DFT results

Crystal	Symmetry	Case	Theory	Formation energy [eV]
Ca3Ag3As2P	#157	neutral interstitial Ag (Ag_{i}), 27-atom host supercell, chemical potentials taken from the elemental phases	DFT-PBEsol	3.29